Computed values

clean copper (111) surface, reaction Ru(C6H6)(chd) → C12H13Ru* + H* (by C-H scission; Ru(C6H6)(chd) = (benzene)(1,3-cyclohexadiene)ruthenium) at a full inhibitor layer of aniline (bound by aniline → C6H6N* + ½ H2; 5.4 per nm²), less one molecule per cell,, 1.48 nm² cell | r2SCAN+rVV10 (remark: not checked against measurements; a higher saddle may lie on the way; an unconfirmed saddle) | ETS relative to the separated reactants: 3.17 eV | Ea from the adsorbed state: 3.86 eV | transition-state energy difference between the inhibited and uninhibited surfaces (inhibited − uninhibited, each at its best site): 3.19 eV
amorphous Al2O3 with 7.2 OH per nm², WOCl4 adsorbed on a full inhibitor layer of aniline (bound by aniline + OH* → C6H6N* + H2O; 4.5 per nm²), 1.11 nm² cell, gas at 10 Pa | transition-state theory on rev-vdW-DF2//r2SCAN+rVV10 (remark: not checked against measurements; one patch of a glass that a learned potential made; the slab has a lower form; with estimated vibrations) | log10 of the equilibrium fractional coverage by the intact molecule at 400 °C, ignoring reactions: -10.2
amorphous HfO2 with 6.7 OH per nm² after the reaction O-H* + CoCp2 → O-Co(C5H5)* + CpH, reaction Co(C5H5)* + H2 → CoH(C5H5)* + H* (with that H on an atom that held the fragment), 1.19 nm² cell | r2SCAN+rVV10 (remark: one patch of a glass that a learned potential made; the precursor's own reaction is doubtful; the reference surface relaxed to a lower form) | dTS(H–O) of the bond formed in the reaction: 1.46 Å | dTS(Co–H) of the bond formed in the reaction: 1.57 Å | interatomic H–H distance at the TS for a bond that breaks: 0.92 Å | lower bound on the saddle-point imaginary frequency: 333 cm^-1
bare W(110), reaction [C4H9S]* + SiH2(NEt2)2 → NEt2* + [C4H9S]SiH2(NEt2) (SiH2(NEt2)2 = bis(diethylamino)silane) at a full inhibitor layer of butanethiol (bound by BuSH → C4H9S* + ½ H2; 6.1 per nm²), 1.48 nm² cell | rev-vdW-DF2//r2SCAN+rVV10 (remark: not checked against measurements; from a constrained structure, not a true saddle) | ETS relative to the separated reactants: 9.08 eV | Ea from the adsorbed state: 9.49 eV
bare Ru(0001), reaction Hf(MeCp)2Me2 → HfC7H10* + C6H7* + CH3* (in which further bonds part too; Hf(MeCp)2Me2 = dimethylbis(methylcyclopentadienyl)hafnium), 1.57 nm² cell | RPBE//r2SCAN+rVV10 (remark: not checked against measurements; other bonds change too) | annealed-surface reaction energy, separated reactants to adsorbed products: -0.65 eV
amorphous SiO2 with 4.1 OH/nm², reaction O-[C3H9Si]* + Ir(MeCp)(chd) → O-Ir(chd)* + [C3H9Si]MeCp (Ir(MeCp)(chd) = (1,3-cyclohexadiene)(methylcyclopentadienyl)iridium) at a full inhibitor layer of (dimethylamino)trimethylsilane (bound by SiMe3(NMe2) + H* → SiC3H9* + C2H7N; 2.8 per nm²), 1.45 nm² cell | rev-vdW-DF2//r2SCAN+rVV10 (remark: not checked against measurements; from a constrained structure, not a true saddle; one patch of a glass that a learned potential made; the slab has a lower form) | ETS relative to the separated reactants: 3.96 eV | Ea from the adsorbed state: 4.49 eV
pristine TiN(100), reaction LaCp3 → C15H14La* + H* (by C-H scission, on the surface's metal atoms; LaCp3 = tris(cyclopentadienyl)lanthanum) at a full inhibitor layer of aniline (bound by aniline → C6H6N* + ½ H2; 4.5 per nm²), 1.78 nm² cell, gas at 10 Pa | transition-state theory on optB88-vdW//r2SCAN+rVV10 (remark: not checked against measurements; assumes that the H is carried off; its electronic state is in doubt; other bonds change too; with estimated vibrations) | log10 of the net turnover frequency in s⁻¹ at 150 °C, neglecting competing reactions: -24.9 | log10 of the net turnover frequency in s⁻¹ at 250 °C, neglecting competing reactions: -20.4 | log10 of the net turnover frequency in s⁻¹ at 350 °C, neglecting competing reactions: -17.3
wurtzite CoO(0001) with 5.7 bridging OH per nm² (a model of cobalt's native oxide), carrying the product of Mo(CO)6 → Mo(CO)5* + CO, reaction Mo(CO)5* + H2 → Mo(CO)5(H2) (which leaves the surface), 1.40 nm² cell | r2SCAN+rVV10 | dTS(Mo–H) of the bond formed in the reaction: 2.46 Å | dTS(Mo–O) of the bond cleaved in the reaction: 3.01 Å | lower bound on the saddle-point imaginary frequency: 230 cm^-1 | zero-point correction to the activation energy measured from the separated reactants: 0.09 eV
amorphous MoO3 with 4.1 OH per nm² (a model of molybdenum's native oxide), carrying the product of Ru(chd)(CO)3 → Ru(chd)(CO)2* + CO, reaction Ru(chd)(CO)2* + H2 → RuH(chd)(CO)2* + H* (with that H on an atom that held the fragment), 1.46 nm² cell, gas at 10 Pa | transition-state theory on r2SCAN+rVV10 (remark: not checked against measurements; a spin crossing wasn't calculated; one patch of a glass that a learned potential made; the precursor's own reaction is doubtful; the product can fall back, so it assumes a further step that takes 1 s) | log10 of the net turnover frequency in s⁻¹ at 150 °C, neglecting competing reactions: -2.9 | log10 of the net turnover frequency in s⁻¹ at 250 °C, neglecting competing reactions: -3.3 | log10 of the net turnover frequency in s⁻¹ at 350 °C, neglecting competing reactions: -4.4 | log10 of the net turnover frequency in s⁻¹ at 450 °C, neglecting competing reactions: -5.2
bare Mo(110), reaction MoF6 → MoF4* + F* + F* at a full inhibitor layer of acetic acid (bound by AcOH → C2H3O* + O* + ½ H2; 3.9 per nm²), less one molecule per cell,, 1.54 nm² cell, gas at 10 Pa | transition-state theory on rev-vdW-DF2//r2SCAN+rVV10 (remark: not checked against measurements; from a constrained structure, not a true saddle; other bonds change too; with estimated vibrations) | log10 of the net turnover frequency in s⁻¹ at 250 °C, neglecting competing reactions: 2.6 | log10 of the net turnover frequency in s⁻¹ at 400 °C, neglecting competing reactions: -0.7 | log10 of the net turnover frequency in s⁻¹ at 550 °C, neglecting competing reactions: -2.8
a-Si3N4 with an areal density of 4.3 per nm² for NH2 and 4.3 per nm² for NH, reaction [C2H4S2]H* + Ru(EtCp)2 → [C2H4S2]Ru(EtCp)* + EtCpH (Ru(EtCp)2 = bis(ethylcyclopentadienyl)ruthenium) at a full inhibitor layer of 1,2-ethanedithiol (bound by ethanedithiol + NH2* → C2H5S2* + NH3; 3.4 per nm²), less one molecule per cell,, 1.16 nm² cell | r2SCAN+rVV10 (remark: not checked against measurements; a lower path may exist; its edge-sharing tetrahedra may be unusually reactive; one patch of a glass that a learned potential made; the reference layer relaxed to a lower form; the slab has a lower form) | ETS relative to the separated reactants: 0.86 eV | Ea from the adsorbed state: 1.69 eV
clean cobalt (0001) surface, reaction [C2H5O]* + MoCl5 → Cl* + [C2H5O]MoCl4* at a full inhibitor layer of ethanol (bound by EtOH → C2H5O* + ½ H2; 5.4 per nm²), 1.47 nm² cell, gas at 10 Pa | transition-state theory on r2SCAN+rVV10 (remark: not checked against measurements; from a constrained structure, not a true saddle; the adsorbed precursor is ionized, so this holds only at about one per cell; the product can fall back, so it assumes a further step that takes 1 s; the rate leaves out the wait in a deeper state, so may be far too fast; the separated products may be too high; the top may be a constrained point on the way into the layer; with estimated vibrations) | log10 of the net turnover frequency in s⁻¹ at 250 °C, neglecting competing reactions: 4.1 | log10 of the net turnover frequency in s⁻¹ at 400 °C, neglecting competing reactions: 3.8 | log10 of the net turnover frequency in s⁻¹ at 550 °C, neglecting competing reactions: 1.3